Simulation summary

At the HSE06 on r2SCAN geometries level, a Ga atom (with a share of the trapped electrons; neighbours O at 1.88, 1.88 and 1.96 Å; nearest metal Zn at 2.37 Å; 1.71 Å from the defect) at an O vacancy (charge 0; the missing O was bonded to 1 Ga and 3 Zn; nearest metals Zn at 1.4 Å, Ga at 1.7 Å, Zn at 2.5 Å, Zn at 2.7 Å and Zn at 2.8 Å) in amorphous gallium zinc oxide with an atomic Ga:Zn ratio of 1:2 (remark: such values missed their lab check; a learned potential made the glass; the sign means little, as η is near 1) shows a ⁷¹Ga quadrupole coupling constant (C_Q) of -19.6 MHz and a quadrupolar asymmetry parameter ηQ of 0.94. According to LAK on r2SCAN geometries, a Ga atom (bonded to 5 O; 3.88 Å from the defect) at an O vacancy (charge 0; the missing O was bonded to 1 In, 2 Ga and 1 Zn; nearest metals In at 1.6 Å, Ga at 2.0 Å, Zn at 2.1 Å, Ga at 2.2 Å and Zn at 3.6 Å) in a-In–Ga–Zn–O with cation ratio In:Ga:Zn = 1:3:2 (remark: such values missed their lab check; a learned potential made the glass) has a ⁷¹Ga quadrupole coupling constant (C_Q) of -19.9 MHz. At the HSE06 on r2SCAN geometries level, a Ga atom (bonded to 4 O; 3.16 Å from the defect) at an O vacancy holding one H (charge -1; as H on metal; the missing O was bonded to 3 Ga; nearest metals Ga at 1.5 Å, Ga at 1.8 Å, Ga at 2.2 Å, Ga at 3.3 Å and Ga at 3.4 Å) in amorphous Ga2O3 (a-Ga2O3) (remark: such values missed their lab check; a learned potential made the glass; metals trap two of the electrons) shows a ⁷¹Ga quadrupole coupling constant (C_Q) of -26.7 MHz. According to LAK on r2SCAN geometries, a Ga atom (bonded to 5 O; 3.92 Å from the defect) at an O vacancy (charge 0; the missing O was bonded to 1 In and 2 Ga; nearest metals In at 1.4 Å, Ga at 1.5 Å, Ga at 2.5 Å, In at 3.4 Å and Ga at 3.6 Å) in amorphous indium gallium oxide with an atomic In:Ga ratio of 1:5 (remark: such values missed their lab check; a learned potential made the glass) has a ⁷¹Ga quadrupole coupling constant (C_Q) of 13.7 MHz. At the r2SCAN level, a Ga atom (bonded to 5 O; 3.46 Å from the defect) at an O vacancy (charge +2; the missing O was bonded to 2 Ga and 1 Zn; nearest metals Ga at 1.9 Å, Ga at 2.1 Å, Zn at 2.5 Å, Ga at 3.4 Å and Ga at 3.5 Å) in amorphous gallium zinc oxide with an atomic Ga:Zn ratio of 2:1 (remark: such values missed their lab check; a learned potential made the glass) shows a ⁷¹Ga quadrupole coupling constant (C_Q) of 7.2 MHz and a quadrupolar asymmetry parameter ηQ of 0.53. According to HSE06 on r2SCAN geometries, a Ga atom (bonded to 5 O; 3.21 Å from the defect) at an O vacancy (charge +2; the missing O was bonded to 2 Ga and 1 Zn; nearest metals Zn at 2.1 Å, Ga at 2.4 Å, Ga at 2.6 Å, Ga at 2.9 Å and Ga at 3.2 Å) in amorphous gallium zinc oxide with an atomic Ga:Zn ratio of 5:1 (remark: such values missed their lab check; a learned potential made the glass) has a ⁷¹Ga quadrupole coupling constant (C_Q) of 13.5 MHz. According to LAK on r2SCAN geometries, a Ga atom (neighbours O at 1.75, 1.76 and 1.79 Å; nearest metal Ga at 2.95 Å; 2.86 Å from the defect) at an O vacancy (charge +2; the missing O was bonded to 2 Ga and 1 Zn; nearest metals Zn at 2.0 Å, Ga at 2.2 Å, Ga at 2.9 Å, Zn at 3.3 Å and Ga at 3.5 Å) in amorphous Ga-Zn oxide (Ga:Zn = 1:1) (remark: such values missed their lab check; a learned potential made the glass) has a ⁷¹Ga quadrupole coupling constant (C_Q) of 60.9 MHz and a quadrupolar asymmetry parameter ηQ of 0.32. At the r2SCAN level, a Ga atom (bonded to 5 O; 3.36 Å from the defect) at an O vacancy (charge 0; the missing O was bonded to 1 In and 2 Ga; nearest metals Ga at 1.6 Å, In at 1.7 Å, Ga at 1.9 Å, Ga at 3.0 Å and Ga at 3.4 Å) in amorphous indium gallium oxide with an atomic In:Ga ratio of 1:2 (remark: such values missed their lab check; a learned potential made the glass) shows a ⁷¹Ga quadrupole coupling constant (C_Q) of 11.7 MHz and a quadrupolar asymmetry parameter ηQ of 0.59.